Simulation summary

formula & system & functional & remark & result \\
\hline
α-cristobalite-type SiO2(101) with 4.9 CH3/nm² attached to surface silicon atoms & C atom (in C4F6; bonded to F and 2 C, and to Si of the surface) of reacted hexafluorobutadiene (turned into C5H3F6 (with CH3 from the slab, on Si)), surface coverage 0.61 nm⁻² & r2SCAN ΔSCF on r2SCAN+rVV10 geometries & not checked against measurements; other products may be lower & core-level C 1s binding-energy shift (relative to C bonded to 2 C and F in gaseous C4F6) -1.81 eV; initial-state part of the C 1s shift (relative to C bonded to 2 C and F in gaseous C4F6) -0.67 eV; final-state (screening) part of the C 1s shift (relative to C bonded to 2 C and F in gaseous C4F6) -1.14 eV \\
Ru(0001), with a quarter layer of O in hcp hollows (2×2) & C atom (bonded to H, 2 C and Hf; one of 10 alike) of intact adsorbed HfCp2Cl2, coverage 0.99 per nm² & r2SCAN ΔSCF on r2SCAN+rVV10 geometries & not checked against measurements & core-level C 1s binding-energy shift (relative to C bonded to H, 2 C and Hf in gaseous HfCp2Cl2, after adding the adsorbate-free surface's work function) -0.91 eV; initial-state part of the C 1s shift (relative to C bonded to H, 2 C and Hf in gaseous HfCp2Cl2, after adding the adsorbate-free surface's work function) 0.90 eV; final-state (screening) part of the C 1s shift (relative to C bonded to H, 2 C and Hf in gaseous HfCp2Cl2, after adding the adsorbate-free surface's work function) -1.81 eV \\
Mo(110), with half a layer of O in threefold hollows (2×1) & C atom (in C4H10AlO; bonded to 3 H and Al) of reacted AlMe2(OiPr) (split into C4H10AlO (on Mo and O) and CH3 (on Mo)), coverage 0.89 per nm² & RPBE ΔSCF on r2SCAN+rVV10 geometries & not checked against measurements; other products may be lower; the hole is probably overscreened in this small cell & shift in carbon 1s binding energy from that of C bonded to 3 H and Al in vapor-phase dimethylaluminum isopropoxide (DMAI), once the pre-adsorption surface work function is added -0.19 eV \\
non-crystalline HfO2 carrying 6.7 OH per nm² of surface & C atom (bonded to 3 H and N; one of 2 alike) of intact adsorbed 1,3-dimethylimidazol-2-ylidene, surface coverage 0.84 nm⁻² & HSE06 ΔSCF on r2SCAN+rVV10 geometries & not checked against measurements; one small patch, and a learned potential made the glass & core-level C 1s binding-energy shift (relative to C bonded to 3 H and N in gaseous IMe) -0.74 eV \\